| crystal | system | theory | remark | quadrupole coupling C_Q of ⁷¹Ga [MHz] | field-gradient asymmetry η |
|---|---|---|---|---|---|
| amorphous form of InGaZnO$_{4}$ | Ga atom (bonded to 4 O; 2.17 Å from the defect) at an O vacancy (charge +2; the missing O was bonded to 2 Ga and 1 Zn; nearest metals Zn at 1.8 Å, Ga at 2.2 Å, Ga at 2.3 Å, Zn at 2.9 Å and Zn at 3.4 Å) | r²SCAN | such values missed their lab check; a learned potential made the glass | 8.2 | 0.48 |